At the PBE0 level, orthorhombic In6P2AsSb3 (No. 25) shows a computed band gap of 1.12 eV. According to GGA-PBE, a sheet of HfSnSeS3 (+2% uniaxial strain along a shortest lattice vector, other dimensions held) has an ionisation energy of 6.49 eV. According to SevenNet-l3i5+D3(BJ) (machine-learned potential), orthorhombic SiCO4 (No. 65) (remark: doubtful: it relaxed to a cell whose proportions differ from the given one's by over 8%) has a V/N of 7.6 Å3/atom. At the PET-OMat-S (machine-learned potential) level, orthorhombic TiVCo2Si2 (No. 26) (-2.4% [001] uniaxial strain) shows a V/N of 12.4 Å3/atom. At the r²SCAN level, ThOs2B2 (Fddd) (+1.5% biaxial strain in the (010) plane) (remark: without LO-TO splitting) shows a highest Γ-point phonon frequency of 765 cm^-1. According to GGA-PBE, monoclinic Mg5ZnO6 (No. 12) has a V/N of 9.7 Å3/atom. According to r2SCAN+SOC, cubic BaCaTi2O6 (No. 225) (+1.5% biaxial (111) strain at constant perpendicular cell length) (remark: doubtful: the result may have an error that comes from the set-up or the analysis) has a hole effective mass mh* harmonically averaged over directions of 1.248 mₑ. According to HSE06@PBE, monoclinic Al2GeSiO7 (No. 8) (-0.5% (001) biaxial strain) has a computed band gap of 5.31 eV.